{"formula": "monoclinic Ga₃AlN₂AsP", "sg": "Cm", "case": "-1.5% biaxial strain in the (010) plane", "xc": "LDA", "calculated band gap E_g [eV]": 0.00}